{"formula": "Ca₅Ga₄Sn", "sg": "No. 123", "xc": "HSE06", "volume [Å³ per atom]": 25.6}
{"formula": "Cd₅BeSSe₅", "sg": "No. 156", "xc": "HSE06", "theoretical smallest direct gap [eV]": 1.669, "median energy of the optical transitions [eV]": 6.183}
{"formula": "β-SnS", "sg": "No. 63", "xc": "TASK", "onset of strong absorption (10 per μm) [eV]": 1.955, "reflectance at 589 nm [%]": 41.57, "refractive index at 589 nm": 4.456, "extinction coefficient at 589 nm": 0.857, "refractive index at 193 nm": 1.335, "extinction coefficient at 193 nm": 2.071, "experimental value": "SnS (orthorhombic): refractive index = 3.6 (single crystal, infrared, extrapolated to zero wavelength, excluding lattice and free-carrier parts, infrared reflection)"}
{"formula": "SrHfP₂O₈", "sg": "No. 147", "xc": "r2SCAN", "onset of strong absorption (10 per μm) [eV]": 6.043, "reflectance at 589 nm [%]": 7.090, "refractive index at 589 nm": 1.726, "extinction coefficient at 589 nm": 0.000, "refractive index at 193 nm": 2.152, "extinction coefficient at 193 nm": 0.475}
{"formula": "MnRuI₆", "sg": "No. 12", "xc": "LDA", "remark": "doubtful: it includes the strain energy of another functional's geometry", "energy of formation [eV per atom]": -0.53}
{"formula": "Nb₅MoSn₂", "sg": "No. 115", "xc": "PBEsol", "energy of formation [eV per atom]": -0.22}
{"formula": "Sb₄Te₂S", "sg": "No. 166", "xc": "PET-OMat-S+D3(BJ) (machine-learned potential)", "remark": "doubtful: it relaxed to a cell whose proportions differ from the given one's by over 8%", "bulk modulus [GPa]": 39}
{"formula": "CuMoF6", "sg": "R-3", "xc": "CHGNet 0.3.0 (machine-learned potential)", "volume [Å³ per atom]": 13.8}
{"formula": "Na₂Ta₂Se₃S", "sg": "No. 156", "case": "(0001) plane strained biaxially by -1%", "xc": "HSE06", "theoretical band gap [eV]": 0.94}
{"formula": "Ga5Al3P8", "sg": "Amm2", "xc": "HSE06", "volume [Å³ per atom]": 20.4}
{"formula": "NbMoCo", "sg": "Cm", "case": "at 2.5 GPa", "xc": "PBEsol", "theoretical band gap [eV]": 0.00}
{"formula": "La3Ni2O6", "sg": "I4/mmm", "xc": "AM05", "density of states within about 0.4 eV of the Fermi level [states/eV per atom]": 0.664}